Simulation summary

Formula & Space group & System & observed & Functional & Remark & Electron affinity χ [eV] \\
\hline
CuCrZrS4 (copper chromium zirconium sulfide) & Imma & (011) surface, outermost layer half a plane of Cr, subsurface Cu, from the bulk band edges & - & r2SCAN meta-GGA & - & 4.6 \\
SrYAgTe3 (strontium yttrium silver telluride) & Cmcm & (001) surface, outermost layer half a plane of SrAgTe, subsurface Te, from the bulk band edges & - & r2SCAN+rVV10 & - & 3.8 \\
Ag3Ga2AlSe6 (silver gallium aluminum selenide) & I-4 & (103) surface, outermost layer 3 Se, subsurface 3 Ga, from the bulk band edges & - & r2SCAN meta-GGA & - & 4.7 \\
SmSF & P4/nmm & (100) surface, ending in SmSF over SmSF, from the bulk band edges & - & r2SCAN meta-GGA & 4f levels left out & 4.1 \\
W2O2(PO4)(P2O7) & P-1 & (01-1) surface, ending in O over O (out of 3 O), WOP, O, 2 O (out of 3 O) and O, from the bulk band edges & - & r2SCAN+U & - & 7.1 \\
Ba3SrIrO6 (barium strontium iridium oxide) & R-3c & (02-21) surface, outermost layer O (out of BaSrO2), subsurface Ba, Ir, Ba, O, O, BaSrO2 and O, from the bulk band edges & - & HSE06 hybrid DFT & - & 1.6 \\
ottemannite Sn2S3 & Pnma & (101) surface, ending in Sn over half a plane of S and 2 S, from the bulk band edges & Sn2S3 (Pnma): electron affinity = 3.56 eV (single crystal, 300 K, XPS and IPES) & r2SCAN+rVV10 & - & 4.0 \\
bixbyite In2O3 & Ia-3 & (110) surface, outermost layer In, subsurface 3 O, from the bulk band edges & In2O3 (Ia-3): electron affinity = 4.5 eV & HSE06 hybrid DFT & - & 4.4 \\
Sr9Cu2Zn4O14 (strontium copper zinc oxide) & C2/m & (20-1) surface, outermost layer half a plane of Sr, subsurface SrZn, from the bulk band edges & - & HSE06 hybrid DFT & - & 0.3 \\
Mn2Sn3O8 & C2/m & (100) surface, ending in Mn over 2 O, from the bulk band edges & - & r2SCAN+U & - & 3.9 \\
BaMo(BO3)2 & P-1 & (100) surface, outermost layer half a plane of O, subsurface B, O, half a plane of O and BaMo, from the bulk band edges & - & HSE06 hybrid DFT & - & 4.3 \\
Mg3Sn2O7 (magnesium tin oxide) & Cmc21 & (110) surface, outermost layer O, subsurface Sn, O and MgO, from the bulk band edges & - & r2SCAN meta-GGA & - & 4.0 \\
ordered Mg0.75Cd0.25Te & P-43m & (210) surface, outermost layer half a plane of Mg, subsurface half a plane of Te, Mg (out of MgCd) and 2 Te, from the bulk band edges & - & r2SCAN+rVV10 & - & 3.9 \\
ReO2F3 & P21/c & (10-4) surface, outermost layer OF (out of ReO2F2), subsurface ReOF (out of ReO2F2) and F, from the bulk band edges & - & r2SCAN+rVV10 & - & 5.4 \\
Sr4IrO6 (strontium iridium oxide) & R-3c & (11-20) surface, outermost layer 2 Sr, subsurface 2 O, from the bulk band edges & - & r2SCAN meta-GGA & - & 2.2 \\
ordered CuGaTe0.5Se1.5 & C2 & (11-1) surface, outermost layer Cu, subsurface GaSe2, from the bulk band edges & - & r2SCAN meta-GGA & - & 4.4 \\
Ba2Cu(PO4)2 & C2/m & (100) surface, ending in half a plane of Cu over O, from the bulk band edges & - & r2SCAN meta-GGA & - & 4.5 \\
MoMn2P12 (molybdenum manganese phosphide) & C2/c & (001) surface, outermost layer P, subsurface Mn, from the bulk band edges & - & r2SCAN meta-GGA & - & 4.8 \\
GdScS3 (gadolinium scandium sulfide) & Pnma & (121) surface, outermost layer S, subsurface 2 S, from the bulk band edges & - & r2SCAN meta-GGA & - & 4.1 \\
ordered MgSe0.75S0.25 & Pmn21 & (100) surface, outermost layer Mg2Se2, subsurface Mg2SeS, from the bulk band edges & - & r2SCAN+rVV10 & - & 3.2 \\
Ba3Ta2O8 (barium tantalum oxide) & R-3m & (01-12) surface, outermost layer O, subsurface Ba, from the bulk band edges & - & HSE06 hybrid DFT & - & 0.4 \\
paracostibite CoSbS & - & (010) surface, outermost layer Sb, subsurface Co, from the bulk band edges & - & HSE06 hybrid DFT & - & 4.2 \\
La2SnO5 (lanthanum tin oxide) & Pnma & (101) surface, outermost layer SnO2, subsurface LaO2, from the bulk band edges & - & r2SCAN meta-GGA & - & 2.4 \\
half-Heusler ZrRhBi & - & (111) surface, outermost layer Zr, subsurface Rh, from the bulk band edges & - & r2SCAN meta-GGA & - & 2.5 \\